Simulation summary

| Formula | Space group | Case | Theory | Remark | Result |
|---|---|---|---|---|---|
| Pb3Zr2Te7 | I4/mmm | - | GGA-PBE | - | mean density of states in a window of roughly ±0.4 eV centred on EF 0.401 states/eV per atom |
| InAuO | P4/mmm | - | GGA-PBEsol | - | E_form 0.01 eV per atom |
| 3R-copper indium oxide | - | (11-20) plane strained biaxially by +0.75% | HSEsol | - | calculated smallest direct gap 2.481 eV |
| Zr4S2Se3Te3 | P3m1 | - | PET-OMat-S (machine-learned potential) | doubtful: it includes the strain energy of another functional's geometry | E_form -1.08 eV per atom |